Simulation summary

Task: estimate the GGA-PBEsol result for NaCl-type GdBi ((111)-plane biaxial strain: -0.8%).
Answer: magnetic moment 3.5 μB per atom

Q: What does MACE-MPA-0 (machine-learned potential) give for PbCdS2 in R-3m?
A: The cell volume per atom is 24 Å^3/atom.

Q: What does GGA-PBE give for ordered AlP0.5As0.5 in #115 (+2.4% biaxial strain parallel to (001), zero out-of-plane strain)?
A: The E_strained − E_unstrained is 12.74 meV/atom and the average in-plane normal stress (+ tensile, − compressive) is 3.674 GPa.

When HgTe (F-43m) is measured, the formation enthalpy is -33.9 kJ/mol (298 K).
Task: estimate the LDA result for cinnabar-type HgTe in P3121 (remark: doubtful: it includes the strain energy of another functional's geometry).
Answer: formation enthalpy -0.1 eV atom⁻¹